DFT results

Formula & Symmetry & Case & Theory & Lattice parameter a [Å] & Cell length c [Å] & Mean separation between the doped site and its nearest neighbour (NN) [Å] & Volumetric strain based on volume per atom [%] \\
\hline
CdGe$_2$Y$_2$ & P4/mbm, #127 & Ga$_{\mathrm{Ge}}$ center, 1 out of 12 & DFT-r2SCAN & 7.295 & 4.210 & 2.508 & 0.171 \\